Simulation summary

DFT-PBEsol predicts that SrBi₂In₂O₇ in R32, #155 has a heat of formation of -1.53 eV per atom.
DFT-r2SCAN gives In₂Ga₃P₃Bi₂ in R3m, #160 a heat of formation of -0.16 eV per atom.